Computed values

crystal, symmetry, method, remark, magnetic moment [μ_B/atom]
O6Ti2Zr, P1, DFT-HSE06, -, 0.00
Y4ScIn3(AsO4)8, I-42m, B3LYP, -, 0.00
ScInTe3, Cmc21, optB86b-vdW, -, 0.00
AuTa5, Cmmm, DFT-r2SCAN, -, 0.00
Au2GaIn, P21/m, DFT-r2SCAN, -, 0.00
Ca8Cr7F40Sb, P-1, r²SCAN+U, the magnetic order is undecided, 0.05
RuSn15Te16, R3m, r²SCAN+rVV10, -, 0.00
MgRuSb, P4/nmm, r²SCAN+rVV10, -, 0.00
Cu2Se2SnTe2Zn, C2, r²SCANh, -, 0.00
NbS4Tl3, I-43m, r²SCAN+rVV10, -, 0.00
Al5V, P6322, DFT-r2SCAN, -, 0.00
Ag16Ga15InS8Se24, P1, DFT-HSE06, -, 0.00